Simulation summary

Within CCSD(T)//ωB97X-D3(BJ), the gas-phase ion-pair formation e⁻ + SnCl2Br2 → SnClBr2⁺ + Cl⁻ + e⁻ (remark: not checked against measurements) is found to have a thermodynamic energy threshold E_thr at 0 K of 8.36 eV.
Within optB88-vdW//rev-vdW-DF2, the reaction MoO2Br2(g) + 3 SiH3CH3(g) → MoSi2(s) + SiBr2(g) + 2 CO(g) + 15/2 H2(g) + CH3(g) (remark: this method missed its lab check, putting depositions too far uphill) is found to have an electronic energy change of the reaction, ΔE of 6.28 eV, a reaction free energy at 200 °C with each gas at 1 bar of 1.08 eV, a reaction free energy at 300 °C with each gas at 1 bar of 0.19 eV and a reaction free energy at 400 °C with each gas at 1 bar of -0.71 eV.
Within DD-r2SCAN, Au_In in cubic indium phosphide (F-43m, no. 216) (M_tot = 1 μ_B at q = -1, M_tot = 0 μ_B at q = -2) is found to have a (−/2−) level relative to the valence band maximum of 0.90 eV and a (−/2−) level's depth below the conduction band minimum of 0.58 eV.
Within r2SCAN-D4//ωB97X-D3(BJ), the gas-phase DI channel e⁻ + RuH(PF3)3 → 2e⁻ + Ru(PF3)3⁺ + H (remark: not checked against measurements) is found to have a thermodynamic energy threshold E_thr at 0 K of 10.19 eV.
Within rev-vdW-DF2, the reaction cyclo[C(CH2CH3)(Si)CHCHCHCH]* → (EtCp)* + Si* on Ni/Si-terminated NiSi(010) (axes b < a < c) (remark: not checked against measurements) is found to have an energy of reaction with all species adsorbed separately of -0.48 eV.
Within ωB97M(2)//PBE0-D3(BJ), the gas-phase reaction YCl3(C2H4) → YCl3 + C2H4 (remark: not checked against measurements) is found to have a bond dissociation energy at 298 K (as an enthalpy) of 77.2 kJ mol⁻¹.
COOH adsorbed on the (111) facet of NiSi2 with Si as the terminating layer was studied in r2SCAN+rVV10//rev-vdW-DF2 (remark: the same calculation in rev-vdW-DF2 missed its lab check), where its formation energy E_f with respect to gaseous H2O, CH4 and H2 equals 1.90 eV.
Within rev-vdW-DF2//r2SCAN+rVV10, the reaction MoCl5 → MoCl4* + Cl* at a full inhibitor layer of 3-hexyne (bound by hexyne + H* → C6H11*; 2.5 per nm²) on amorphous HfO2 with 6.7 OH per 100 Å² of surface (1.19 nm² of surface per supercell) (remark: not checked against measurements; an unconfirmed saddle; includes a rearrangement of the surface; one patch of a glass that a learned potential made; the adsorbed precursor is ionized, so this holds only at about one per cell) is found to have an activation energy from the adsorbed state of 0.97 eV.
Within HSE06 + Boltzmann transport with a constant mean free path, gallium (Ga) (Cmcm, no. 63) (r2SCAN-relaxed structure, a < c < b) (remark: not checked against measurements; the lattice has imaginary phonons at 295 K in one or more functionals) is found to have an orbital contribution to the transverse MR ratio (3-axis avg., B·λ = 100 T·nm) of 0.85 %, an orbital contribution to the transverse MR ratio (3-axis avg., B·λ = 1000 T·nm) of 26 %, an orbital contribution to the longitudinal magnetoresistance at Bλ = 100 T nm, averaged over x, y and z of 0.37 % and an orbital contribution to the longitudinal magnetoresistance at Bλ = 1000 T nm, averaged over x, y and z of 9.9 %.
the reaction Al(N(CH3)2)2(Cp)* → Al(N(CH3)2)(Cp)* + N(CH3)2* on Al-terminated θ-CuAl2(001) was studied in harmonic transition-state theory on rev-vdW-DF2 (remark: this method missed its lab check on barriers), where its log10(k_f/s⁻¹) at 200 °C equals 6.9, its log10(k_f/s⁻¹) at 300 °C equals 8.0, its log10(k_f/s⁻¹) at 400 °C equals 8.9, its log10(k_rev/s⁻¹) at 300 °C, per site at unit coverages equals 6.2 and its log10 of the reactive sticking probability at 300 °C equals 0.0.
the gas-phase dissociation RhCp(C2H4)2 → RhCp(C2H4) + C2H4 was studied in r2SCAN-D4//ωB97X-D3(BJ) (remark: not checked against measurements), where its ΔE_diss(0 K) equals 1.83 eV.
Within B3LYP-D4/C-PCM, Si–N bond cleavage by F⁻ in the silicon nitride cluster model Si(NH2)3-NHSi(NH2)3 in aqueous solution (associative attack at 1 molar etchant, with 3 more water molecules included explicitly) (remark: this method missed its lab check; ωB97M-V's Si-N barriers are far below those from measured etch rates) is found to have a ΔG(lower → upper point) at T = 25 °C using the barrier-determining pair from ωB97M-V of 87.8 kJ mol⁻¹.